First-principles data

- Cu in Fm-3m, P<sub>i</sub> migration, exposed to PH<sub>3</sub> and H<sub>2</sub> at 1 bar each, extrapolated from infinite dilution, ignoring compound formation: RPBE + harmonic transition-state theory on rescaled r2SCAN geometries and vibrations (remark: not checked against measurements) log10 P (permeability in atoms/m/s, T = 100 °C) -13.5, log10 P (permeability in atoms/m/s, T = 400 °C) 3.0, log10 P (permeability in atoms/m/s, T = 800 °C) 10.8
- amorphous In-Zn oxide (In:Zn = 1:1), O atom (neighbours Zn at 1.98 Å (which has 4 O), Zn at 2.00 Å (4 O), In at 2.14 Å (6 O), Zn at 2.16 Å (4 O)), defect-free, quenched sample 3, 1 eV broadening, energy scale calibrated to ZnO's measured peak: LAK with a full core hole on r2SCAN geometries (remark: such values missed their lab check; a learned potential made the glass) O K-edge onset energy (σ = 0.25 Mb) 531.68 eV, O K-edge XAS centroid (528–548 eV) 538.31 eV, E<sub>peak</sub> (O K-edge XAS, peak 1 of 3) 533.5 eV, O K-edge photoabsorption peak location (no. 2 of 3) 535.6 eV, O K-edge photoabsorption peak location (no. 3 of 3) 539.3 eV